First-principles data

Q: What does r2SCAN-D4//rev-vdW-DF2 give for solid Re(C7H11)(CO)3 (C7H11 has SMILES C=C(C)[CH-]C(=C)C) (P21/m molecular solid, 2 f.u. in each primitive cell, hypothetical packing borrowed from the analogous manganese compound) (remark: the same calculation in rev-vdW-DF2 missed its lab check on differences between like compounds; melting and decomposition are ignored; this method overstates metal-organics' vapor pressures, on average over tenfold)?
A: The log10 vapour pressure (Pa) at 25 °C is 0.8, the log10 vapour pressure (Pa) at 75 °C is 2.9, the log10 vapour pressure (Pa) at 125 °C is 4.5 and the T_subl at p_sat = 1 Torr is 327 K.